According to HSE06, Cd on Ge's site in diamond-cubic Ge (Fd-3m) (at the measured lattice, charge 0, spin 1, about C3v symmetry, nucleus: Ge with 3 Ge at 2.43 Å and 1 Cd at 2.51 Å, 4.17 Å from the atom with the most spin) (remark: probably depends on the cell's size; sensitive to the k-mesh; rough, as it's sensitive to the k-mesh; the isotropic part lacks core polarization) has a ⁷³Ge hyperfine principal value A1 (ordered by increasing magnitude) of 4.01 MHz, a ⁷³Ge A-tensor principal component (second largest in magnitude) of 4.01 MHz and a ⁷³Ge principal hyperfine coupling constant (largest in magnitude) of 4.56 MHz.
At the HSE06 level, Nb_Si in zincblende Si0.5Ge0.5 (an ordered alloy, charge 0, spin 1/2, about D2d symmetry, nucleus: Ge with 3 Si at 2.39 to 2.40 Å and 1 Nb at 2.54 Å, 2.54 Å from the atom with the most spin, mean of 4 alike) (remark: the isotropic part lacks core polarization) shows a ⁷³Ge hyperfine principal value A1 (ordered by increasing magnitude) of 14.4 MHz, a ⁷³Ge A-tensor principal component (second largest in magnitude) of 14.9 MHz and a ⁷³Ge principal hyperfine coupling constant (largest in magnitude) of 17.3 MHz.